DFT results

[r2SCAN meta-GGA] amorphous In-Ga-Zn oxide (In:Ga:Zn = 2:3:1), O atom (bonded to 1 In, 1 Ga and 1 Zn; 3.52 Å from the defect) at an O vacancy (charge 0; the missing O was bonded to 2 In, 1 Ga and 1 Zn; nearest metals Ga at 1.6 Å, In at 1.7 Å, Zn at 2.1 Å, In at 2.5 Å and In at 3.5 Å) (remark: not checked against measurements; a learned potential made the glass; with the core hole its sign may differ): initial-state O 1s core-level shift (CLS) from the mean O binding energy in the defect-free film = 0.06 eV, O 1s binding energy shift in the initial-state approximation, relative to the same atom without the defect = -0.11 eV